First-principles data

- ordered MgIn0.5Al0.5 (space group R-3m): r²SCAN nearest-neighbour bond length d(Mg–Al) 2.95 angstrom, nearest-neighbour bond length d(Mg–In) 3.11 angstrom
- AuSr3Ge3 (space group C2/m): r²SCAN resistivity–mean free path product along the worst axis 173 ×10⁻¹⁶ Ω m²